Compound & Space group & Functional & Result \\
\hline
RbH2BrF8 & C2/m & r2SCAN + SOC & valence spin splitting 0.00 meV; valence spin splitting coefficient α 0.00 eV Å; conduction spin splitting 0.00 meV; conduction spin splitting coefficient α 0.00 eV Å \\
Rb3ZrSe3 & C2/m & r2SCAN + SOC & valence spin splitting 0.00 meV; valence spin splitting coefficient α 0.00 eV Å; conduction spin splitting 0.00 meV; conduction spin splitting coefficient α 0.00 eV Å \\
2H delafossite CuInO2 & - & r2SCAN + SOC & valence spin splitting 0.00 meV; valence spin splitting coefficient α 0.00 eV Å; conduction spin splitting 0.00 meV; conduction spin splitting coefficient α 0.00 eV Å \\
Cs3 S8 Sc3 Ti1 & R-3m, rhombohedral & r2SCAN + SOC & valence spin splitting 0.00 meV; valence spin splitting coefficient α 0.00 eV Å; conduction spin splitting 0.00 meV; conduction spin splitting coefficient α 0.00 eV Å \\
Ag1 F11 V2 & I4/mcm, tetragonal & r2SCAN + SOC & valence spin splitting 0.00 meV; valence spin splitting coefficient α 0.00 eV Å; conduction spin splitting 0.00 meV; conduction spin splitting coefficient α 0.00 eV Å \\
Se3 Sn1 Sr2 & P-3m1, trigonal & r2SCAN + SOC & valence spin splitting 0.00 meV; valence spin splitting coefficient α 0.00 eV Å; conduction spin splitting 0.00 meV; conduction spin splitting coefficient α 0.00 eV Å \\
C10H8BCl2N2 & P-1 & r2SCAN + SOC & valence spin splitting 0.00 meV; valence spin splitting coefficient α 0.00 eV Å; conduction spin splitting 0.00 meV; conduction spin splitting coefficient α 0.00 eV Å \\
O9 Se2 Ta2 & P2_1/c, monoclinic & r2SCAN + SOC & valence spin splitting 0.00 meV; valence spin splitting coefficient α 0.00 eV Å; conduction spin splitting 0.00 meV; conduction spin splitting coefficient α 0.00 eV Å \\
Cs1 Rb1 S3 V1 & C2/m, monoclinic & r2SCAN + SOC & valence spin splitting 0.00 meV; valence spin splitting coefficient α 0.00 eV Å; conduction spin splitting 0.00 meV; conduction spin splitting coefficient α 0.00 eV Å \\
C12H9Cl5FeN3P3 & P21/m & r2SCAN + SOC & valence spin splitting 0.00 meV; valence spin splitting coefficient α 0.00 eV Å; conduction spin splitting 0.00 meV; conduction spin splitting coefficient α 0.00 eV Å \\
Bi3 In1 Na4 S8 & R-3m, rhombohedral & r2SCAN + SOC & valence spin splitting 0.00 meV; valence spin splitting coefficient α 0.00 eV Å; conduction spin splitting 0.00 meV; conduction spin splitting coefficient α 0.00 eV Å \\
Au1 Bi1 O6 Sr2 & C2/m, monoclinic & r2SCAN + SOC & valence spin splitting 0.00 meV; valence spin splitting coefficient α 0.00 eV Å; conduction spin splitting 0.00 meV; conduction spin splitting coefficient α 0.00 eV Å \\
C3 Cd1 N3 Rb1 S3 & P2_1/c, monoclinic & r2SCAN + SOC & valence spin splitting 0.00 meV; valence spin splitting coefficient α 0.00 eV Å; conduction spin splitting 0.00 meV; conduction spin splitting coefficient α 0.00 eV Å \\
Cl4 Cs1 Hg2 In1 & P1, triclinic & r2SCAN + SOC & valence spin splitting 0.00 meV; conduction spin splitting 14 meV \\
Ba1 C2 F6 O6 S2 & C2/c, monoclinic & r2SCAN + SOC & valence spin splitting 0.00 meV; valence spin splitting coefficient α 0.00 eV Å; conduction spin splitting 0.00 meV; conduction spin splitting coefficient α 0.00 eV Å \\
SrMgZnF6 & P-31c & r2SCAN + SOC & valence spin splitting 0.00 meV; valence spin splitting coefficient α 0.00 eV Å; conduction spin splitting 0.00 meV; conduction spin splitting coefficient α 0.00 eV Å \\
Be1 F6 K1 Y1 & P2_1/m, monoclinic & r2SCAN + SOC & valence spin splitting 0.00 meV; valence spin splitting coefficient α 0.00 eV Å; conduction spin splitting 0.00 meV; conduction spin splitting coefficient α 0.00 eV Å \\
Ba1 F5 I1 Sn2 & Pmma, orthorhombic & r2SCAN + SOC & valence spin splitting 0.00 meV; valence spin splitting coefficient α 0.00 eV Å; conduction spin splitting 0.00 meV; conduction spin splitting coefficient α 0.00 eV Å \\
Ca2 O6 Ta1 Tl1 & R3, rhombohedral & r2SCAN + SOC & valence spin splitting 50 meV; conduction spin splitting 0.00 meV; conduction spin splitting coefficient α 0.12 eV Å \\
BaAg2Te2 & Pnma & r2SCAN + SOC & valence spin splitting 0.00 meV; valence spin splitting coefficient α 0.00 eV Å; conduction spin splitting 0.00 meV; conduction spin splitting coefficient α 0.00 eV Å \\
I3 O2 Rb7 & Cmmm, orthorhombic & r2SCAN + SOC & valence spin splitting 0.00 meV; valence spin splitting coefficient α 0.00 eV Å; conduction spin splitting 0.00 meV; conduction spin splitting coefficient α 0.00 eV Å \\
Fr2 I6 In1 Lu1 & Fm-3m, cubic & r2SCAN + SOC & valence spin splitting 0.00 meV; valence spin splitting coefficient α 0.00 eV Å; conduction spin splitting 0.00 meV; conduction spin splitting coefficient α 0.00 eV Å \\
As2 Cs3 La1 O8 & P-3m1, trigonal & r2SCAN + SOC & valence spin splitting 0.00 meV; valence spin splitting coefficient α 0.00 eV Å; conduction spin splitting 0.00 meV; conduction spin splitting coefficient α 0.00 eV Å \\
Br2 Cl4 Tl2 Zr1 & C2/m, monoclinic & r2SCAN + SOC & valence spin splitting 0.00 meV; valence spin splitting coefficient α 0.00 eV Å; conduction spin splitting 0.00 meV; conduction spin splitting coefficient α 0.00 eV Å \\